Calculated properties

ZrPdSn (F-43m), neutral Pd interstitial, 24-atom cell, from the pure elements
functional: DFT (PBE)
formation energy: 0.1 eV

InGa$_{5}$P$_{5}$As (P3m1, No. 156), neutral arsenic antisite on the indium site ($\mathrm{As_{In}}$), relative to the pure elements, supercell of 48 atoms
functional: DFT (PBE)
formation energy: 1.5 eV

ordered Ta$_{0.75}$Nb$_{0.25}$N (Cmm2, No. 35), neutral niobium vacancy ($\mathrm{V_{Nb}}$), relative to the pure elements, supercell of 32 atoms
functional: rev-vdW-DF2
remark: doubtful: it includes the strain energy of another functional's geometry
formation energy: 3.8 eV

In2GaAlO6 (R3), neutral Ga vacancy, 40-atom cell, from the pure elements
functional: SevenNet-l3i5 (machine-learned potential)
formation energy: 8.2 eV

C14 Laves phase ZrRe$_{2}$, neutral nitrogen at an interstitial site ($\mathrm{N_{i}}$), rhenium-rich, 36 atoms/cell
functional: DFT-LDA
remark: doubtful: it includes the strain energy of another functional's geometry
formation energy: -1.2 eV

Li$_{2}$GeTeO$_{6}$ (R3, No. 146), neutral tellurium antisite on the lithium site ($\mathrm{Te_{Li}}$) (3-fold site), relative to the pure elements, supercell of 40 atoms
functional: DFT (r2SCAN)
remark: doubtful: it includes the strain energy of another functional's geometry
formation energy: 6.4 eV

TiCoGe$_{2}$Si$_{2}$ (R3m, No. 160), neutral silicon vacancy ($\mathrm{V_{Si}}$) (10-fold site), relative to the pure elements, supercell of 24 atoms
functional: MS2
remark: doubtful: it includes the strain energy of another functional's geometry
formation energy: 2.0 eV

cubic RbZnF$_{3}$, neutral zinc vacancy ($\mathrm{V_{Zn}}$), relative to the pure elements, supercell of 35 atoms
functional: DFT (PBE)
formation energy: 6.5 eV

P (Cmce, No. 64), neutral interstitial phosphorus ($\mathrm{P_{i}}$), relative to the pure elements, supercell of 24 atoms
functional: DFT-LDA
remark: doubtful: it includes the strain energy of another functional's geometry
formation energy: 2.1 eV

In4AlAsP4 (Cm), neutral Al-on-P antisite (site 1 of 4), 30-atom cell, from the pure elements
functional: SCAN
remark: doubtful: it includes the strain energy of another functional's geometry
formation energy: 3.4 eV

ordered Mg$_{0.75}$Zn$_{0.25}$S (Pm$\bar{3}$m, No. 221), neutral interstitial zinc ($\mathrm{Zn_{i}}$), relative to the pure elements, supercell of 32 atoms
functional: DFT (PBEsol)
remark: doubtful: it includes the strain energy of another functional's geometry
formation energy: 1.5 eV

ordered Sc$_{0.75}$In$_{0.25}$N (Fmmm, No. 69), neutral indium vacancy ($\mathrm{V_{In}}$), relative to the pure elements, supercell of 32 atoms
functional: SCAN
remark: doubtful: it includes the strain energy of another functional's geometry
formation energy: 5.3 eV

W$_{3}$Ge$_{2}$Si$_{4}$ (Fmm2, No. 42), neutral silicon vacancy ($\mathrm{V_{Si}}$) (next to 4 Ge, 1 Si and 5 W), relative to the pure elements, supercell of 27 atoms
functional: rSCAN
remark: doubtful: it includes the strain energy of another functional's geometry
formation energy: 1.9 eV

WNbTe4, neutral Nb vacancy in a sheet, 36-atom cell, from the pure elements
functional: SevenNet-l3i5 (machine-learned potential)
formation energy: 2.1 eV

GaB$_{2}$As$_{3}$ (P3m1, No. 156), neutral copper at an interstitial site ($\mathrm{Cu_{i}}$), relative to the pure elements, supercell of 24 atoms
functional: optB88-vdW
remark: doubtful: it includes the strain energy of another functional's geometry
formation energy: 3.0 eV

CoNiSi4 (R-3m), neutral Co interstitial, 24-atom cell, from the pure elements
functional: DFT (PBEsol)
formation energy: 0.0 eV

C$_{5}$Si (P3m1, No. 156), neutral carbon vacancy ($\mathrm{V_{C}}$) (site 1 of 5), +0.75% equibiaxial strain in (0001) ∥ cubic {111}, supercell size: 54 atoms, μ at the Si-rich limit
functional: DFT (PBE)
remark: doubtful: it includes the strain energy of another functional's geometry
formation energy: 0.9 eV

Cd2Hg3Se2Te3 (Cm), neutral Hg vacancy (site 3 of 3), 30-atom cell, from the pure elements
functional: RPBE
remark: doubtful: it includes the strain energy of another functional's geometry
formation energy: 1.5 eV

ZrTa$_{2}$C$_{3}$ (P$\bar{3}$m1, No. 164), neutral zirconium vacancy ($\mathrm{V_{Zr}}$), relative to the pure elements, supercell of 24 atoms
functional: DFT (PBEsol)
formation energy: 6.4 eV

TaFe2 (Fd-3m), neutral Fe-on-Ta antisite, 24-atom cell, Fe-rich
functional: PET-OMat-S (machine-learned potential)
formation energy: 0.1 eV

ordered WS$_{0.25}$Se$_{1.75}$ (P3m1, No. 156), neutral interstitial sulfur ($\mathrm{S_{i}}$), relative to the pure elements, supercell of 36 atoms
functional: optB88-vdW
remark: doubtful: it includes the strain energy of another functional's geometry
formation energy: 1.6 eV

Sn2SiGeO8 (Immm), neutral O vacancy (next to 1 Ge and 2 Sn), 24-atom cell, from the pure elements
functional: SevenNet-l3i5 (machine-learned potential)
formation energy: 4.0 eV

SnC (P6$_{3}$mc, No. 186), neutral tin vacancy ($\mathrm{V_{Sn}}$) (site 2 of 2), 32-atom supercell at +0.8% equibiaxial strain parallel to (0001), Sn-rich growth conditions
functional: DFT (PBEsol)
formation energy: 6.2 eV

Zr$_{2}$PdNiSn$_{2}$ (R3m, No. 160), neutral hydrogen at an interstitial site ($\mathrm{H_{i}}$), relative to the pure elements, supercell of 24 atoms
functional: DFT-LDA
remark: doubtful: it includes the strain energy of another functional's geometry
formation energy: 0.2 eV

Mg2BVO6 (R3), neutral F interstitial, 40-atom cell, from the pure elements
functional: DFT (PBEsol)
formation energy: 0.4 eV

NbCu$_{2}$ (Fd$\bar{3}$m, No. 227), neutral niobium vacancy ($\mathrm{V_{Nb}}$), copper-rich, 24 atoms/cell
functional: PET-MAD-S 1.6 (machine-learned potential)
formation energy: 2.5 eV

BeGeAsP (Pm, No. 6), neutral phosphorus vacancy ($\mathrm{V_{P}}$) (next to 3 Be and 1 Ge), relative to the pure elements, supercell of 32 atoms
functional: WC
remark: doubtful: it includes the strain energy of another functional's geometry
formation energy: 2.2 eV

ordered InSe$_{0.75}$S$_{0.25}$ (P3m1, No. 156), neutral indium vacancy ($\mathrm{V_{In}}$) (site 1 of 4), relative to the pure elements, supercell of 32 atoms
functional: PET-OMAD-S+D3(BJ) (machine-learned potential)
formation energy: 2.3 eV

Cd$_{4}$Hg$_{2}$STe$_{5}$ (P3m1, No. 156), neutral mercury antisite on the tellurium site ($\mathrm{Hg_{Te}}$) (site 4 of 5), relative to the pure elements, supercell of 36 atoms
functional: MACE-MPA-0 (machine-learned potential)
formation energy: 1.9 eV

InGaAlAs$_{3}$ (Pm, No. 6), neutral aluminum antisite on the gallium site ($\mathrm{Al_{Ga}}$) (site 1 of 2), relative to the pure elements, supercell of 24 atoms
functional: PBE+D4
remark: doubtful: it includes the strain energy of another functional's geometry
formation energy: -0.3 eV

LaPt$_{4}$In (F$\bar{4}$3m, No. 216), neutral indium antisite on the platinum site ($\mathrm{In_{Pt}}$), relative to the pure elements, supercell of 24 atoms
functional: DFT (PBE)
remark: doubtful: it includes the strain energy of another functional's geometry
formation energy: 1.2 eV

AlBN$_{2}$ (P$\bar{4}$m2, No. 115), neutral aluminum vacancy ($\mathrm{V_{Al}}$), biaxially strained by -1.2% in the (001) plane, supercell of 64 atoms, pure-element chemical potentials
functional: DFT-LDA
formation energy: 6.8 eV